DFT results

triclinic Ag2Ta2Se5 (P-1) was studied in r²SCAN+rVV10, where its volume equals 22.3 Å³ per atom. orthorhombic GeTaN3 (Pmn21) was studied in r²SCAN, where its formation energy equals -0.69 eV per atom. hexagonal Sr2YSnN3 (P63mc) was studied in r²SCAN, where its computed least direct gap equals 0.20 eV. Within r²SCAN, monoclinic SrZnGa2S5 (P21) is found to have a formation energy of -1.23 eV per atom. Within r²SCAN, YTaN (R-3m) is found to have a computed band gap of 0.00 eV. triclinic Ba4Zn3Fe2Si3O16 (P1) was studied in r²SCAN, where its density equals 4.67 g/cm³, its energy above competing phases equals 28 meV/atom and its cohesive energy equals 5.53 eV/atom. Within r²SCAN, tetragonal La5Si3O (I4/mcm) is found to have a volume of 26.1 Å³ per atom. Within r²SCAN, rhombohedral Ti15MnC10 (R3m) is found to have a formation energy of -0.80 eV per atom. Within r²SCAN+U, trigonal Mg6Mo2O9 (P-31m) is found to have a formation energy of -2.69 eV per atom. orthorhombic KTlBiF6 (Pmmm) was studied in G₀W₀@HSE06, where its least direct gap by G0W0 from HSE06 equals 5.27 eV and its excess of the least direct gap over the band gap by G0W0 from HSE06 equals 0.47 eV. Li2Ti2Tc2O9 (P-3c1) was studied in r²SCAN, where its magnetic moment equals 0.00 μB per atom. Within r²SCAN, the rhombohedral Co3Cu5(0001) surface (R-3m) is found to have a surface energy of 1.56 J/m².